DFT results

At the r²SCAN+rVV10 level, paired Al_Hf and V_O at the 180° DW on (100) in o-HfO2 (Pca2_1) (with the tetragonal pattern reversed and the polar layers in register, charge +1, defect at (0, 0, 0) and (0.25, -0.25, -0.25) of the non-polar parent's cell, 3-fold O site, one defect per 51 Å² of wall) (remark: not checked against measurements; the defect partly reverses its neighbours; the defect changes its form as the wall passes; uncorrected for its images' field, which can attract the wall) shows a size of its energy difference between the two domains of 0.648 eV.